Crystal & Space group & System & Method & Distance between Ge and its 4 nearest As neighbours [angstrom] & Spring constant along the Ge–As axis for each of the 4 nearest As atoms [eV/Å²] \\
\hline
zinc-blende GaAs & F-43m & Ge on Ga's site, charge +1 & DFT (PBEsol) & 2.47 & 6.1 \\